Simulation summary

Task: estimate the HSE06 result for Cu$_2$Ge$_2$STe$_3$ in R3m, no. 160.
Answer: calculated band gap 0.00 eV

Task: estimate the HISS result for ScIrGa$_5$ intermetallic in P4/mmm, no. 123.
Answer: calculated band gap 0.00 eV